Computed values

[HSE06] Ni2(SeO3)(SeO4) [Cm]: calculated bandgap = 4.9 eV
[HSE06] Ca2VO4 [P2_1/c]: calculated bandgap = 2.8 eV
[r2SCAN] ScZrRh [Cmcm]: calculated bandgap = 0.0 eV
[r2SCAN] YScRuIr [F-43m]: calculated bandgap = 0.0 eV
[HSE06] BaSr5Te6 [C2/m]: calculated bandgap = 2.4 eV
[HSE06] C4H6ClN3O5 [Pca2_1]: calculated bandgap = 4.7 eV
[r2SCAN] CsCl-type LaMg: calculated bandgap = 0.0 eV [lab value: band gap 0 eV (a metal, no gap)]
[HSE06] Li4Sc3PuS8 [R-3m]: calculated bandgap = 1.6 eV
[HSE06] BaSn2Te3 [Pmc21]: calculated bandgap = 0.9 eV
[HSE06] LiFe2OF5 [Pc]: calculated bandgap = 4.3 eV
[r2SCAN+rVV10] In2BiSb [I-42d]: calculated bandgap = 0.0 eV
[HSE06] Na2Ni(SeO4)2 [P-1]: calculated bandgap = 4.8 eV
[HSE06] K2SnP2O7 [P21/c]: calculated bandgap = 5.3 eV
[HSE06] K2IrBr2F4 [C2/m]: calculated bandgap = 1.8 eV
[HSE06] Rb2PH [Pnma]: calculated bandgap = 1.9 eV
[HSE06] Y3RhSe2 [Immm]: calculated bandgap = 0.0 eV
[HSE06] alpha-ThP2O7: calculated bandgap = 7.3 eV
[r2SCAN+rVV10] CsNdMgTe3 [Cmcm] (remark: 4f levels left out): calculated bandgap = 1.9 eV
[HSE06] K5PdAuO2 [P4/mmm]: calculated bandgap = 1.0 eV
[HSE06] C12H16Cl4CuN2 [C2/c]: calculated bandgap = 3.0 eV
[r2SCAN] Sm2AlGe6 [C2/m] (remark: 4f levels left out): calculated bandgap = 0.0 eV
[r2SCAN+U] AgCu3F6 [C2/m]: calculated bandgap = 0.7 eV
[GW (G0W0 from r2SCAN)] 4H-AlN [P63mc]: calculated bandgap = 6.1 eV [lab value: AlN (4H, P63mc): band gap 5.9 eV (film, 298 K, approximate value, epitaxial layer on 4H-SiC, reflectance spectra)]
[HSE06] SnV2WO8 [Cmmm]: calculated bandgap = 1.2 eV